DFT results

A W atom (in C8H19N2OW; bonded to 2 N and O, and to 2 O of the surface) of the adsorbed product of the step O-W(NtBu)2(NMe2)* + H2O → O-W(NtBu)2(OH)* + HNMe2 (earlier: W(NtBu)2(NMe2)2 binds at O-H and loses NMe2 as HNMe2) on InGaZnO4 (amorphous, 6.9 surface OH per nm²) (at a coverage of 0.86/nm²) was studied in r2SCAN+rVV10 (remark: one small patch, and a learned potential made the glass; the surface is metastable, as it has a lower form; the product may have lower forms), where its shortest W–N bond equals 1.75 Å, its maximum W–N bond length equals 1.90 Å, its d(W–O) equals 1.99 Å, its minimum adsorbate–substrate bond length d(W–O) equals 1.86 Å, its longest W–O bond length to the surface equals 2.12 Å and its height z (z = 0 at the top heavy atom of the adsorbate-free surface) equals 0.2 Å.